compound & functional & remark & result \\
\hline
TiGe$_2$ on a CdSe(000$\bar{1}$) substrate & r²SCAN with HSE06 band edges & this method failed a lab check: a barrier's change between two contacts on one III–V crystal; this method failed a lab check: a barrier's change between two nitrides or other such compounds on Si or Ge & electron barrier 0.31 eV; hole barrier 1.10 eV \\
P4/mbm Nb3B2(100) on R-3m BaNiF6(11-20) & r²SCAN+rVV10 & this method failed a lab check: work of separation & work of separation 4.45 J/m² \\